Calculated properties

When Sr$_{2}$LiAgIn$_{4}$Sn$_{2}$ (Aem2) (2/2 superlattice) is calculated with r2SCAN meta-GGA, the density of states within about 0.4 eV of the Fermi level is 0.220 states/eV per atom.

When CdPbZr6 (P4/mmm) (1 + 1 superlattice) is calculated with LAK, the density of states within about 0.4 eV of the Fermi level is 0.857 states/eV per atom.

We ran LDA (VWN) on CuAuSn (I4/mmm) and found that its density of states within about 0.4 eV of the Fermi level is 0.313 states/eV per atom.

We ran HSE06 hybrid DFT on intermetallic Pt$_{10}$InPb (Pmmm) and found that its density of states within about 0.4 eV of the Fermi level is 0.632 states/eV per atom.

We ran DFT-LDA on intermetallic Hf$_{4}$Os$_{2}$Al$_{3}$In$_{3}$ (P$\bar{6}$m2) (1/1 superlattice) and found that its density of states within about 0.4 eV of the Fermi level is 0.671 states/eV per atom.

When CaCoRuSiGe (P4mm) (2/2 superlattice) is calculated with SCAN, the density of states within about 0.4 eV of the Fermi level is 0.576 states/eV per atom.

We ran HSE06 hybrid DFT on Ta2MoFe (P4/mmm) and found that its density of states within about 0.4 eV of the Fermi level is 0.550 states/eV per atom, its spin polarisation near the Fermi level is 9.63 % and its largest spin moment on one atom is 2.348 μB.

We ran HSE12s+SOC on LaRuIrAsSi (P4mm) (2/2 superlattice) and found that its density of states within about 0.4 eV of the Fermi level is 0.338 states/eV per atom.

We ran DFT-LDA on intermetallic Zr$_{4}$FeCo (I422) and found that its density of states within about 0.4 eV of the Fermi level is 1.088 states/eV per atom.

When Sc$_{4}$AuCuAgCd (R3m) (1/1 superlattice) is calculated with optB88-vdW, the density of states within about 0.4 eV of the Fermi level is 0.942 states/eV per atom.

When LaDyCo$_{4}$B$_{2}$C$_{2}$ (Amm2) (1/1 superlattice) is calculated with r2SCAN meta-GGA (remark: not the ground state), the density of states within about 0.4 eV of the Fermi level is 0.514 states/eV per atom, the spin polarisation near the Fermi level is -23.08 % and the largest spin moment on one atom is 4.609 μB.

We ran DFT (PBEsol) on intermetallic Pd$_{4}$Au (Immm) and found that its density of states within about 0.4 eV of the Fermi level is 1.537 states/eV per atom.

When intermetallic NbCo$_{2}$ (Fd$\bar{3}$m) is calculated with TM, the density of states within about 0.4 eV of the Fermi level is 1.500 states/eV per atom.

We ran DFT (PBEsol) on the zirconium titanium silicide ZrTiSi$_{2}$ (Pmn2$_{1}$) and found that its density of states within about 0.4 eV of the Fermi level is 0.367 states/eV per atom.

We ran DFT-LDA on intermetallic Sc$_{2}$HfIn (P4/mmm) and found that its density of states within about 0.4 eV of the Fermi level is 1.017 states/eV per atom.

We ran r2SCAN meta-GGA on intermetallic PtAuAg$_{2}$ (R$\bar{3}$m) (1/1 superlattice) and found that its density of states within about 0.4 eV of the Fermi level is 0.318 states/eV per atom.

When Ta2Ti2WRu3 (P4mm) (2 + 2 superlattice) is calculated with r2SCAN+SOC, the density of states within about 0.4 eV of the Fermi level is 0.490 states/eV per atom.

When HfZr2Rh3 (Immm) is calculated with OFR2, the density of states within about 0.4 eV of the Fermi level is 0.507 states/eV per atom.

When intermetallic Cu$_{6}$InSn (P4/mmm) (1/1 superlattice) is calculated with r2SCAN meta-GGA, the density of states within about 0.4 eV of the Fermi level is 0.270 states/eV per atom.

We ran N12 on intermetallic Nb$_{4}$Co$_{4}$InGa (P4/m) (1/1 superlattice) and found that its density of states within about 0.4 eV of the Fermi level is 0.686 states/eV per atom.

When intermetallic BaSrCaMg (P4mm) (1/1 superlattice) is calculated with PBEsol+D3, the density of states within about 0.4 eV of the Fermi level is 1.170 states/eV per atom.

When Zr3Ta3Ir2 (R32) is calculated with WC, the density of states within about 0.4 eV of the Fermi level is 0.828 states/eV per atom.

We ran HSE06 hybrid DFT on intermetallic CoRuCuAl$_{2}$ (P4mm) (1/1 superlattice) and found that its density of states within about 0.4 eV of the Fermi level is 0.471 states/eV per atom.

When TaPt3 (P-6m2) is calculated with mBEEF, the density of states within about 0.4 eV of the Fermi level is 0.686 states/eV per atom.